Computed values

## wurtzite AlN (space group P63mc), Hf on Al's site next to a vacancy of Al
HSE results
remark: another spin is within 0.1 eV
magnetic moment (q = +2): 2 Bohr magnetons
magnetic moment (q = +1): 3 Bohr magnetons

## diamond cubic Si (space group Fd-3m, cubic), P-Zn pair (P(Si)–Zn(Si))
HSE results
magnetic moment (q = 0): 1 Bohr magnetons
magnetic moment (q = -1): 0 Bohr magnetons

## monoclinic HfO2 (space group P21/c, monoclinic), Al-Li pair (Al(Hf)–Li(i))
HSE results
remark: some electrons of Al_Hf–Li_i(-1) may be the host's own
magnetic moment (q = -1): 1 Bohr magnetons

## ZrHfO4 (space group Pc, monoclinic), Al-Ta pair (Al(Hf)–Ta(Hf)), alloy with ordered site occupancy
HSE results
remark: another spin is within 0.1 eV
magnetic moment (q = -2): 2 Bohr magnetons

## wurtzite GaN, Be-H pair (Be(Ga)–H(i))
HSE results
magnetic moment (q = 0): 0 Bohr magnetons

## sapphire (Al2O3), Mg substituting for Al
HSE results
magnetic moment (q = +1): 2 Bohr magnetons
magnetic moment (q = 0): 1 Bohr magnetons
magnetic moment (q = -1): 0 Bohr magnetons

## bixbyite In2O3, F-Ga pair (F(O)–Ga(In))
HSE results
magnetic moment (q = +1): 0 Bohr magnetons

## zinc-blende SiGe, Ga-O pair (Ga(Si)–O(i)), alloy with ordered site occupancy
HSE results
magnetic moment (q = -1): 0 Bohr magnetons

## 4H-SiC (space group P63mc), P on C's site next to P on C's site
HSE results
magnetic moment (q = +2): 0 Bohr magnetons

## rhombohedral perovskite AlLaO3, Al vacancy
HSE results
remark: the host may rearrange around v_Al(+1)
magnetic moment (q = +1): 2 Bohr magnetons

## alpha-quartz SiO2 (space group P3221), As on Si's site next to a vacancy of O
HSE results
remark: the host may rearrange around As_Si–v_O(+2); As_Si–v_O(+2) may not be converged
magnetic moment (q = +2): 1 Bohr magnetons

## monoclinic ZrO2 (space group P21/c, monoclinic), La-Y pair (La(Zr)–Y(Zr))
HSE results
magnetic moment (q = 0): 0 Bohr magnetons
magnetic moment (q = -2): 0 Bohr magnetons

## zinc-blende InP (space group F-43m), S on P's site
HSE results
magnetic moment (q = +1): 0 Bohr magnetons

## β-Ga2O3 (space group C2/m, monoclinic), Hf-In pair (Hf(Ga)–In(Ga))
HSE results
magnetic moment (q = +1): 0 Bohr magnetons

## sinoite (Si2N2O), F-H pair (F(O)–H(i))
HSE results
remark: the host may rearrange around F_O–H_i(0)
magnetic moment (q = 0): 0 Bohr magnetons